Computed values

Task: estimate the AM05 result for Al2 B6 N5 P3 (space group No. 156).
Answer: theoretical energy separation between the highest filled and lowest empty states 0.140 eV

Task: estimate the r²SCAN result for the Mn1 Ti1 W2(100) surface (space group No. 129) (8.6 Å film) (remark: doubtful: a missing or small moment may come from starting with too little spin, or none).
Answer: work function φ 4.70 eV

Task: estimate the HSE06 result for Sb on the Mg site in calcium titanate-type MgAl₂O₄ (1 in 10).
Answer: theoretical maximum gap around the Fermi energy 3.142 eV, theoretical energy separation between the highest filled and lowest empty states 1.760 eV, cell spin magnetic moment 1 Bohr magnetons and largest local spin magnetic moment μ_spin 0.202 Bohr magnetons

Task: estimate the r²SCAN result for the Cu1 Ir8(100) surface (space group No. 139) (12.1 Å film).
Answer: specific surface energy 3.09 J/m^2

Q: What does PBEsol give for a neutral Pt-on-Ni antisite (site 1 of 3) in FePt2Ni5 (space group Cmmm) (32-atom cell)?
A: The mean radial shift ⟨Δr⟩ of the defect's first neighbours (negative if inward) is 0.043 Å and the maximum host-atom displacement is 0.066 Å.

Q: What does r²SCAN+D3(BJ) give for the O6 Po1 Pt1 Sr1(11-20) surface (space group No. 149) (8.1 Å film)?
A: The valence band maximum below the vacuum level is 5.97 eV.

Task: estimate the PBEsol result for Au5 Cu4 Ge1 (space group No. 123).
Answer: unit-cell parameter a 3.105 Å, lattice constant c 15.43 Å, ρ_calc 14.64 g/cm³, mean nearest-neighbour (NN) spacing 2.664 Å and shortest interatomic contact 2.637 Å

Q: What does r²SCAN+SOC give for Pb on the Ag site (13-fold site) in Ag2 Cu1 (space group No. 129) (1 in 16)?
A: The energy of substitution is 0.52 eV.